{"compound": "CdHgZn₂S₄", "space_group": "#160", "method": "EV93", "hole effective mass (harmonic mean over directions) [m0]": 0.508}